DFT-PBEsol run on YScNb2O8 (No. 3) finished: hole mass (harmonic mean over directions) = 1.918 m_e
DFT (r2SCAN) run on h-MgO (P63/mmc), (0001) surface, 12.7 Å film finished: electron affinity = 1.85 eV [measured: MgO (Fm-3m): electron affinity = 1 eV]
PET-OMat-S (machine-learned potential) run on WGeSi (No. 107), (110)-oriented surface, 11.5 Å film finished: surface energy = 1.70 J/m2
DFT-PBE run on In2BP2As (No. 119), (100)-oriented surface, 7.6 Å film finished: density of states within about 0.2 eV of the Fermi level = 0.190 states/eV per atom
vdW-DF2 run on MnP-type nickel monosilicide (No. 62), (110)-oriented surface, 7.0 Å film finished: work function = 4.60 eV [measured: NiSi (Pnma): work function = 4.82 eV]
rev-vdW-DF2 run on GeBi2Te4 (No. 166), two-dimensional crystal, 1 layer finished: ionization potential = 5.37 eV
DFT-PBEsol run on InGa2Al3P6 (P31m) finished: volume = 21.1 Å³/atom
DFT-PBE run on Ga5AsSb4 (No. 44), (100)-oriented surface, 8.7 Å film finished: computed band gap = 0.62 eV [measured: bulk GaAs0.2Sb0.8 (alloy, F-43m): band gap = 0.68 eV (polycrystal, 300 K, optical)]
DFT-PBE run on In2Al3SbAs4 (No. 1), neutral antimony antisite on the aluminum site (Sb_Al) (site 1 of 3), 30-atom cell finished: mean outward shift of the defect site's first shell of neighbours = 0.266 Å, largest shift of a host atom = 0.333 Å
DFT-PBEsol run on ε-Cu3Sn (Pmmn), (100) surface, 6.4 Å film finished: work function = 4.66 eV
DFT-PBE run on Fe2PtNi (No. 47), (110)-oriented surface, 6.3 Å film finished: magnetic moment = 1.71 μB/atom
DFT (LDA) run on OsRu3B8 (No. 38), neutral nitrogen interstitial defect (N_i), 36-atom cell finished: largest shift of a host atom = 0.495 Å
DFT (LDA) run on Ag2Ni3Sn2 (Cm), (010) surface, 4.0 Å film finished: density of states within about 0.2 eV of the Fermi level = 0.913 states/eV per atom
DFT-PBE run on BaLaGaO4 (P212121) finished: computed widest gap near the Fermi level = 3.905 eV, computed gap between filled and empty levels = 3.905 eV
DFT (r2SCAN) run on CsCl-type CaHg (No. 221) finished: lattice constant a = 3.759 Å [measured: a = 3.758 Å (CsCl type)]
DFT-PBEsol run on ScZnAlO4 (R3m), Hg substituting for Al, 1 in 4 finished: substitution energy = 8.62 eV